Within a photodiode's simulation (drift-diffusion, with HSE06's gap and carriers and r2SCAN+rVV10's spectrum), AlGeSe (R$\bar{3}$m) (remark: for evenly absorbed light, since the calculation absorbs none) is found to have a photodiode cut-off frequency of 34.22 GHz and a saturation photocurrent per unit area of 9997.5 A/cm². Within a photodiode's simulation (drift-diffusion, with HSE06's gap and AMSET on r2SCAN's bands), TlMg2SbO6 (R3) (wavelength: 266, thickness: 1000, diameter: 30, bias: 2, gap: HSE06, bands: semilocal) is found to have a photodiode cut-off frequency of 15.99 GHz, a quantum efficiency under 266 nm illumination of 100 %, a η × f$_{3dB}$ of 15.99 GHz and a saturation photocurrent per unit area of 1886.5 A/cm². cristobalite-like GeSe2 (I-42d) was studied in a photodiode's simulation (drift-diffusion, with HSE06's gap and AMSET on r2SCAN's bands), where its photodiode cut-off frequency equals 15.88 GHz, its η × f$_{3dB}$ equals 1.43 GHz, its saturation photocurrent per unit area equals 4019.0 A/cm² and its quantum efficiency under 470 nm illumination equals 9 %. Ru$_{4}$Te$_{7}$Se (R3) (wavelength: 670, thickness: 2500, diameter: 30, bias: 5, gap: HSE06, bands: semilocal) was studied in a photodiode's simulation (drift-diffusion, with HSE06's gap and AMSET on r2SCAN's bands), where its photodiode cut-off frequency equals 8.16 GHz, its quantum efficiency under 670 nm illumination equals 100 %, its η × f$_{3dB}$ equals 8.12 GHz and its saturation photocurrent per unit area equals 1602.3 A/cm². Al$_{2}$CaC$_{2}$ (P$\bar{3}$m1) (wavelength: 405, thickness: 400, diameter: 20, bias: 0.8, gap: HSE06, bands: semilocal, shift: 0.2) was studied in a photodiode's simulation (drift-diffusion from r2SCAN and HSE06, with an input set by hand) (remark: with an input set by hand), where its photodiode cut-off frequency equals 23.81 GHz, its quantum efficiency under 405 nm illumination equals 98 %, its η × f$_{3dB}$ equals 23.22 GHz and its saturation photocurrent per unit area equals 7609.9 A/cm². FeGeSi30 (P1) was studied in a photodiode's simulation (drift-diffusion, with HSE06's gap and carriers and r2SCAN's spectrum), where its photodiode cut-off frequency equals 43.71 GHz, its η × f$_{3dB}$ equals 0.99 GHz, its saturation photocurrent per unit area equals 17734.1 A/cm² and its quantum efficiency under 940 nm illumination equals 2 %. Ga6GeAs4Se5 (C2) (wavelength: 580, thickness: 500, diameter: 5, bias: 0, gap: HSE06, bands: semilocal, shift: -0.2) was studied in a photodiode's simulation (drift-diffusion from r2SCAN+rVV10 and HSE06, with an input set by hand) (remark: with an input set by hand), where its photodiode cut-off frequency equals 39.13 GHz, its quantum efficiency under 580 nm illumination equals 99 %, its η × f$_{3dB}$ equals 38.75 GHz and its saturation photocurrent per unit area equals 5112.6 A/cm². delafossite CuYO$_{2}$ (R$\bar{3}$m) was studied in a photodiode's simulation (drift-diffusion, with HSE06's gap and AMSET on r2SCAN's bands), where its photodiode cut-off frequency equals 6.28 GHz, its η × f$_{3dB}$ equals 6.28 GHz, its saturation photocurrent per unit area equals 619.3 A/cm² and its quantum efficiency under 193 nm illumination equals 100 %. Within a photodiode's simulation (drift-diffusion, with HSE06's gap and AMSET on r2SCAN's bands), In$_{2}$MgO$_{4}$ (R3m) is found to have a photodiode cut-off frequency of 16.53 GHz, a η × f$_{3dB}$ of 16.53 GHz, a saturation photocurrent per unit area of 1453.7 A/cm² and a quantum efficiency under 266 nm illumination of 100 %. Within a photodiode's simulation (drift-diffusion, with G0W0's gap, HSE06's carriers and r2SCAN+rVV10's spectrum), Tl$_{4}$Ge$_{8}$S$_{3}$ (R$\bar{3}$m) (wavelength: 850, thickness: 1500, diameter: 20, bias: 2, gap: G0W0, bands: hse06) is found to have a photodiode cut-off frequency of 12.70 GHz, a quantum efficiency under 850 nm illumination of 98 %, a η × f$_{3dB}$ of 12.50 GHz and a saturation photocurrent per unit area of 1466.1 A/cm². Within a photodiode's simulation (drift-diffusion, with HSE06's gap and AMSET on r2SCAN's bands), As$_{2}$SO$_{8}$ (Cc) (wavelength: 266, thickness: 1200, diameter: 40, bias: 3, gap: HSE06, bands: semilocal) is found to have a photodiode cut-off frequency of 4.58 GHz, a quantum efficiency under 266 nm illumination of 100 %, a η × f$_{3dB}$ of 4.58 GHz and a saturation photocurrent per unit area of 667.3 A/cm². CuBS$_{2}$ (I$\bar{4}$2d) (wavelength: 355, thickness: 2000, diameter: 80, bias: 5, gap: HSE06, bands: semilocal, shift: 0.39) was studied in a photodiode's simulation (drift-diffusion from r2SCAN and HSE06, with an input set by hand) (remark: with an input set by hand), where its photodiode cut-off frequency equals 10.17 GHz, its quantum efficiency under 355 nm illumination equals 6 %, its η × f$_{3dB}$ equals 0.57 GHz and its saturation photocurrent per unit area equals 1176.8 A/cm². Within a photodiode's simulation (drift-diffusion, with HSE06's gap and carriers and r2SCAN's spectrum), In2Al3BiSb4 (R3m) (wavelength: 940, thickness: 800, diameter: 10, bias: 2.8, gap: HSE06, bands: hse06) is found to have a photodiode cut-off frequency of 95.66 GHz, a quantum efficiency under 940 nm illumination of 83 %, a η × f$_{3dB}$ of 79.20 GHz and a saturation photocurrent per unit area of 35317.9 A/cm². GaLiO$_{2}$ (P4$_{1}$2$_{1}$2) (wavelength: 193, thickness: 1200, diameter: 40, bias: 3, gap: G0W0, bands: semilocal) was studied in a photodiode's simulation (drift-diffusion, with G0W0's gap and AMSET on r2SCAN's bands), where its photodiode cut-off frequency equals 19.88 GHz, its quantum efficiency under 193 nm illumination equals 100 %, its η × f$_{3dB}$ equals 19.87 GHz and its saturation photocurrent per unit area equals 2456.3 A/cm². Within a photodiode's simulation (drift-diffusion, with HSE06's gap and carriers and r2SCAN+rVV10's spectrum), chalcopyrite CdSiAs2 (I-42d) (wavelength: 850, thickness: 800, diameter: 10, bias: 2.8, gap: HSE06, bands: hse06) (remark: for evenly absorbed light, since the calculation absorbs none) is found to have a photodiode cut-off frequency of 57.68 GHz and a saturation photocurrent per unit area of 22878.2 A/cm². La2Mo3O12 (C2/c) was studied in a photodiode's simulation (drift-diffusion, with HSE06's gap and AMSET on r2SCAN's bands), where its photodiode cut-off frequency equals 0.12 GHz, its η × f$_{3dB}$ equals 0.12 GHz, its saturation photocurrent per unit area equals 10.2 A/cm² and its quantum efficiency under 193 nm illumination equals 100 %. Within a photodiode's simulation (drift-diffusion, with HSE06's gap and AMSET on r2SCAN's bands), BaGe$_{2}$PN$_{5}$ (Pna2$_{1}$) is found to have a photodiode cut-off frequency of 3.65 GHz, a η × f$_{3dB}$ of 3.65 GHz, a saturation photocurrent per unit area of 264.5 A/cm² and a quantum efficiency under 248 nm illumination of 100 %. Within a photodiode's simulation (drift-diffusion, with HSE06's gap and carriers and r2SCAN's spectrum), Mg$_{5}$SiAs$_{2}$ (R$\bar{3}$m) (wavelength: 850, thickness: 600, diameter: 5, bias: 1.2, gap: HSE06, bands: hse06) is found to have a photodiode cut-off frequency of 8.37 GHz, a quantum efficiency under 850 nm illumination of 8 %, a η × f$_{3dB}$ of 0.68 GHz and a saturation photocurrent per unit area of 4163.9 A/cm². Sn$_{2}$CaS$_{2}$ (P$\bar{3}$m1) (wavelength: 980, thickness: 1500, diameter: 20, bias: 2, gap: HSE06, bands: hse06) was studied in a photodiode's simulation (drift-diffusion, with HSE06's gap and carriers and r2SCAN+rVV10's spectrum), where its photodiode cut-off frequency equals 21.59 GHz, its quantum efficiency under 980 nm illumination equals 100 %, its η × f$_{3dB}$ equals 21.59 GHz and its saturation photocurrent per unit area equals 1259.3 A/cm². W$_{2}$HfO$_{8}$ (C2/c) (wavelength: 193, thickness: 1200, diameter: 40, bias: 3, gap: HSE06, bands: semilocal) was studied in a photodiode's simulation (drift-diffusion, with HSE06's gap and AMSET on r2SCAN's bands), where its photodiode cut-off frequency equals 1.95 GHz, its quantum efficiency under 193 nm illumination equals 100 %, its η × f$_{3dB}$ equals 1.95 GHz and its saturation photocurrent per unit area equals 332.0 A/cm². Within a photodiode's simulation (drift-diffusion, with HSE06's gap and AMSET on r2SCAN's bands), MgAl2Se4 (R-3m) is found to have a photodiode cut-off frequency of 4.24 GHz, a η × f$_{3dB}$ of 4.05 GHz, a saturation photocurrent per unit area of 381.1 A/cm² and a quantum efficiency under 355 nm illumination of 95 %. Within a photodiode's simulation (drift-diffusion, with HSE06's gap and carriers and r2SCAN+rVV10's spectrum), chalcopyrite ZnGeAs$_{2}$ (wavelength: 850, thickness: 800, diameter: 10, bias: 2.8, gap: HSE06, bands: hse06) is found to have a photodiode cut-off frequency of 92.90 GHz, a quantum efficiency under 850 nm illumination of 88 %, a η × f$_{3dB}$ of 81.57 GHz and a saturation photocurrent per unit area of 38398.3 A/cm². rhombohedral GeSe (R3m) (wavelength: 940, thickness: 800, diameter: 10, bias: 2.8, gap: HSE06, bands: hse06) was studied in a photodiode's simulation (drift-diffusion, with HSE06's gap and carriers and r2SCAN+rVV10's spectrum), where its photodiode cut-off frequency equals 25.92 GHz, its quantum efficiency under 940 nm illumination equals 100 %, its η × f$_{3dB}$ equals 25.92 GHz and its saturation photocurrent per unit area equals 13067.0 A/cm². Within a photodiode's simulation (drift-diffusion, with HSE06's gap and carriers and r2SCAN+rVV10's spectrum), NbRbS$_{2}$ (P6$_{3}$/mmc) (wavelength: 850, thickness: 1500, diameter: 20, bias: 2, gap: HSE06, bands: hse06) is found to have a photodiode cut-off frequency of 5.59 GHz, a quantum efficiency under 850 nm illumination of 100 %, a η × f$_{3dB}$ of 5.59 GHz and a saturation photocurrent per unit area of 320.5 A/cm². Within a photodiode's simulation (drift-diffusion, with HSE06's gap and AMSET on r2SCAN's bands), NaSbTeO$_{6}$ (P321) (wavelength: 248, thickness: 2000, diameter: 80, bias: 5, gap: HSE06, bands: semilocal) is found to have a photodiode cut-off frequency of 6.16 GHz, a quantum efficiency under 248 nm illumination of 100 %, a η × f$_{3dB}$ of 6.16 GHz and a saturation photocurrent per unit area of 378.5 A/cm². Within a photodiode's simulation (drift-diffusion, with HSE06's gap and AMSET on r2SCAN's bands), GaY$_{2}$SbO$_{7}$ (Imma) (wavelength: 248, thickness: 2000, diameter: 50, bias: 3, gap: HSE06, bands: semilocal) is found to have a photodiode cut-off frequency of 2.97 GHz, a quantum efficiency under 248 nm illumination of 97 %, a η × f$_{3dB}$ of 2.88 GHz and a saturation photocurrent per unit area of 713.4 A/cm². AlGaHgSiAs$_{4}$ (I$\bar{4}$) (wavelength: 940, thickness: 600, diameter: 5, bias: 1.2, gap: HSE06, bands: hse06) was studied in a photodiode's simulation (drift-diffusion, with HSE06's gap and carriers and r2SCAN's spectrum), where its photodiode cut-off frequency equals 63.20 GHz, its quantum efficiency under 940 nm illumination equals 79 %, its η × f$_{3dB}$ equals 49.76 GHz and its saturation photocurrent per unit area equals 25148.2 A/cm². Ge3Si (P3m1) (wavelength: 940, thickness: 600, diameter: 5, bias: 1.2, gap: HSE06, bands: hse06) was studied in a photodiode's simulation (drift-diffusion, with HSE06's gap and carriers and r2SCAN's spectrum), where its photodiode cut-off frequency equals 158.86 GHz, its quantum efficiency under 940 nm illumination equals 26 %, its η × f$_{3dB}$ equals 41.52 GHz and its saturation photocurrent per unit area equals 62744.2 A/cm². Within a photodiode's simulation (drift-diffusion, with HSE06's gap and AMSET on r2SCAN's bands), Ir$_{2}$CaP$_{2}$ (P3$_{2}$21) is found to have a photodiode cut-off frequency of 6.57 GHz, a η × f$_{3dB}$ of 6.57 GHz and a quantum efficiency under 630 nm illumination of 100 %. SnCa$_{4}$Sr$_{2}$GeS$_{8}$ (Cm) (wavelength: 580, thickness: 500, diameter: 5, bias: 0, gap: HSE06, bands: semilocal) was studied in a photodiode's simulation (drift-diffusion, with HSE06's gap and AMSET on r2SCAN's bands), where its photodiode cut-off frequency equals 26.19 GHz, its quantum efficiency under 580 nm illumination equals 98 %, its η × f$_{3dB}$ equals 25.54 GHz and its saturation photocurrent per unit area equals 5504.4 A/cm². AlLaSr$_{2}$Ge$_{2}$O$_{9}$ (C2/c) was studied in a photodiode's simulation (drift-diffusion, with HSE06's gap and AMSET on r2SCAN's bands) (remark: for evenly absorbed light, since the calculation absorbs none), where its photodiode cut-off frequency equals 0.05 GHz and its saturation photocurrent per unit area equals 11.6 A/cm². Within a photodiode's simulation (drift-diffusion, with HSE06's gap and AMSET on r2SCAN's bands), Bi$_{12}$SiO$_{20}$ (I23) (wavelength: 248, thickness: 2000, diameter: 50, bias: 3, gap: HSE06, bands: semilocal) is found to have a photodiode cut-off frequency of 0.77 GHz, a quantum efficiency under 248 nm illumination of 100 %, a η × f$_{3dB}$ of 0.77 GHz and a saturation photocurrent per unit area of 148.0 A/cm².